Formula & Symmetry & Theory & Remark & Highest zone-center phonon [cm-1] \\
\hline
PbZn2HgSe2Te2 & Cm & DFT-LDA & without LO-TO splitting & 222 \\